Zr4RhIn in P4/mmm by DFT (r2SCAN) => net magnetization 0.0 μ_B/atom
orthorhombic La<sub>2</sub>SiO<sub>4</sub>Te in Pbcm, #57 by r2SCAN+rVV10 => net magnetization 0.0 μ_B/atom
Rb3ScAs2 in Ibam by DFT (r2SCAN) => net magnetization 0.0 μ_B/atom
monoclinic ordered PtSb<sub>0.5</sub>P<sub>1.5</sub> in P2<sub>1</sub>, #4 by r2SCAN+rVV10 => net magnetization 0.0 μ_B/atom
Cs8PdI6 in Fm-3m by r2SCAN+rVV10 => net magnetization 0.0 μ_B/atom
V2O5 in Ama2 by hybrid DFT (HSE06) => net magnetization 0.0 μ_B/atom
monoclinic IrOsSbTeSeS in Pc, #7 by r2SCAN+rVV10 => net magnetization 0.0 μ_B/atom
trigonal La<sub>7</sub>BiO<sub>12</sub> in P3m1, #156 by r2SCAN+rVV10 => net magnetization 0.0 μ_B/atom
tetragonal Sc<sub>4</sub>Zr<sub>2</sub>Cu<sub>8</sub>Be<sub>12</sub>Zn<sub>3</sub> in I4/mmm, #139 by DFT (r2SCAN) => net magnetization 0.0 μ_B/atom
tetragonal Ir<sub>2</sub>Ga<sub>2</sub>Al in I4/mmm, #139 by DFT (r2SCAN) (remark: the magnetic order is undecided) => net magnetization 0.2 μ_B/atom
hexagonal Zr<sub>2</sub>CTe in P6<sub>3</sub>/mmc, #194 by DFT (r2SCAN) => net magnetization 0.0 μ_B/atom
Cs2Ir2P2Cl in I4/mmm by r2SCAN+rVV10 => net magnetization 0.0 μ_B/atom
orthorhombic LaTa<sub>3</sub>O<sub>9</sub> in Pmma, #51 by DFT (r2SCAN) => net magnetization 0.0 μ_B/atom
monoclinic CsPt<sub>8</sub>Si<sub>8</sub> in C2/m, #12 by DFT (r2SCAN) => net magnetization 0.0 μ_B/atom
triclinic Ge<sub>3</sub>MoTe<sub>3</sub>O<sub>2</sub>F<sub>16</sub> in P1, #1 by r2SCAN+rVV10 => net magnetization 0.0 μ_B/atom
VF2 in Pnma by DFT (r2SCAN) => net magnetization 0.0 μ_B/atom